bilayer of WSiGeN4 (N-Si-N-W-N-Ge-N from the bottom) in AbBcBbA CbBaBbC stacking, sites labeled bottom to top, uppercase for anions and lowercase for cations; r2SCAN+rVV10 (remark: not checked against measurements); energy relative to the AbBcBbA BaAcAaB stacking: 44.54 meV per unit cell; electrostatic potential jump from the vacuum below to the vacuum above: -984.9 mV; sheet density of electrons donated by the lower layer to the upper layer: -0.52 ×10¹² cm⁻²
bilayer of WSiGeN4 (N-Ge-N-W-N-Si-N from the bottom) on MoSi2N4 in AbBcBbA CbBaBbC stacking, atomic planes listed from the bottom, A/B/C for anions, layers strained to share one in-plane unit cell; LDA (remark: not checked against measurements); energy relative to the AbBcBbA BaAcAaB stacking: 38.97 meV per unit cell; perpendicular distance between facing atomic planes of neighbouring layers: 3.098 Å; electrostatic potential jump from the vacuum below to the vacuum above: 522.7 mV; interlayer shear mode of rigid layers: 7.1 cm⁻¹; rigid-layer breathing mode frequency: 21.6 cm⁻¹